Computed values

According to r2SCAN+rVV10, Sn2Ge6TeSSe6 (Cm) (remark: doubtful: it includes the strain energy of another functional's geometry) has a mixing enthalpy with respect to Pm SnGe₃SSe₃ and Pm SnGe₃TeSe₃ of 5.742 meV per atom.